At the HSE level, CrUSe4 (P2/m) shows a calculated direct gap Eg^dir of 1.43 eV.

According to r²SCAN, LaIrIn4 (Pmma) has a n(In 5s) per atom summed over filled states of 1.0, an occupied In 5s band centre relative to EF of -6.35 eV, a n(In 5p) per atom summed over filled states of 2.0 and an occupied In 5p band centre relative to EF of -3.72 eV.

According to r²SCAN, SnPt2Sc (Pmmn) has a n(Sc 3d) per atom summed over filled states of 1.9, an occupied Sc 3d band centre relative to EF of -2.98 eV, a n(Pt 5d) per atom summed over filled states of 9.0, an occupied Pt 5d band centre relative to EF of -3.71 eV, a n(Sn 5s) per atom summed over filled states of 1.4 and an occupied Sn 5s band centre relative to EF of -8.44 eV.

At the r²SCAN level, AlPdMg (Imma) shows an imaginary part of the interband dielectric function at 3 eV of 11 and an imaginary part of the interband dielectric function at 5 eV of 5.5.

At the r²SCAN level, SrAgZn2 (R3m) shows a volume-normalized absorption cross section of a small nanosphere in water (400–700 nm) of 41 μm²/μm³ and a volume-normalized absorption cross section of a small nanosphere in water (700–1350 nm) of 4.5 μm²/μm³.

According to r2SCAN+U+rVV10, MnHgPbCl6 (P-31c) has a cell volume per atom of 26.5 A^3/atom.

At the r2SCAN+rVV10 level, BaTlLiCl4 (P2_1/m) shows a Bader volume averaged over Li sites of 3.3 Å³, a Bader volume averaged over Tl sites of 32.0 Å³, a Bader volume averaged over Ba sites of 26.2 Å³ and a Bader volume averaged over Cl sites of 33.0 Å³.

At the r²SCAN level, SnHf4SiC2 (P-6m2) shows an unscreened plasma frequency of 4.29 eV, an rms electron group velocity at EF of 6.31 ×10⁵ m/s, a product of resistivity and mean free path of 17.9 ×10⁻¹⁶ Ω m², a smallest principal plasma frequency of 2.49 eV, a largest principal plasma frequency of 4.96 eV and a ρλ along the most favorable axis of 14.1 ×10⁻¹⁶ Ω m².